{"formula": "Hf2MoPb", "sg": "No. 123", "xc": "MN15-L", "DOS within ~0.4 eV of EF [states/eV per atom]": 0.472}